| crystal | case | method | remark | result |
|---|---|---|---|---|
| pristine TiN(100) | reaction [C5H7O2]* + RuCpEt(CO)2 → Et* + [C5H7O2]Ru(C5H5)(CO)2* (RuCpEt(CO)2 = dicarbonyl(cyclopentadienyl)(ethyl)ruthenium) at a full inhibitor layer of acetylacetone (enol) (bound by Hacac → C5H7O2* + ½ H2; 3.4 per nm²), simulation cell cross-section 1.78 nm² | r2SCAN+rVV10 | not checked against measurements; from a constrained structure, not a true saddle | transition-state energy (relative to the separated reactants) 4.17 eV |
| amorphous TiO2 with 4.1 OH per 100 Å² of surface | TiCl4 adsorbed on a full inhibitor layer of (dimethylamino)trimethylsilane (bound by SiMe3(NMe2) + H* → SiC3H9* + C2H7N; 3.4 per nm²), surface cell area 1.46 nm², p = 10 Pa | transition-state theory on ωB97M-V//r2SCAN+rVV10 | not checked against measurements; one patch of a glass that a learned potential made; with estimated vibrations | log10 of the equilibrium fractional coverage by the intact molecule, ignoring reactions (250 °C) -2.1 |
| bare Cu(111) surface | bis(ethylcyclopentadienyl)ruthenium adsorbed on a full inhibitor layer of butylsilane (bound by SiH3(nBu) → SiC4H11* + ½ H2; 6.1 per nm²), less one molecule per cell,, simulation cell cross-section 1.48 nm² | transition-state theory on optB88-vdW//r2SCAN+rVV10 | not checked against measurements; with estimated vibrations | Arrhenius activation energy of molecular desorption (250 °C) 1.01 eV; log10 of the rate constant of molecular desorption in s⁻¹ (150 °C) 6.2; log10 of the rate constant of molecular desorption in s⁻¹ (250 °C) 8.5; log10 of the rate constant of molecular desorption in s⁻¹ (350 °C) 10.1 |
| β-Si3N4(0001) with 6.0 OH and 6.0 NH per nm² | reaction O-H* + Ru(C6H6)(chd) → O-Ru(C6H6)(chd·H)* (Ru(C6H6)(chd) = (benzene)(1,3-cyclohexadiene)ruthenium), 1.50 nm² cell | rev-vdW-DF2//r2SCAN+rVV10 | not checked against measurements; the slab has a lower form | reaction energy (from the separated reactants to the adsorbed products) -0.02 eV |